Computed values

| Formula | Space group | Theory | Remark | Result |
|---|---|---|---|---|
| spinel magnesium thioaluminate | - | PBEsol | without LO-TO splitting | top optical phonon 423 cm-1 |
| Sn2Pt2S7Se | Cm | PBE+D3(BJ) | - | computed smallest direct gap 1.167 eV |
| NdFe₃B₄ (neodymium iron boride) | Pm | PBE | - | energy of formation -0.20 eV/atom |
| In₄Te₂SeS | P3m1 | PBE+D3(BJ) | without LO-TO splitting | top optical phonon 228 cm-1 |